Calculated properties

CuPt-ordered In2AsSb in R3m, (11-20) surface, 4.5 Å film by DFT (PBEsol) -> average nearest-neighbor distance 2.647 Å, height difference between the highest and lowest nuclei in the film 3.093 Å, shortest interatomic distance 2.593 Å
hexagonal Ga3PAs2(10-10) surface in P63mc, 10.2 Å thick film by DFT (PBE) -> E_vac − E_VBM 4.92 eV
monoclinic Li4MnFe3As4O16 in Pm by DFT (PBE) (remark: not the ground state) -> mean nearest-neighbour (NN) distance of manganese for a coordination number of 6 2.212 Å, mean nearest-neighbour (NN) distance of iron for a coordination number of 6 2.174 Å
lithium iodide (LiI), (110) film, ~11 Å thick by PBE+D3(BJ)+SOC -> E_vac − E_VBM 5.35 eV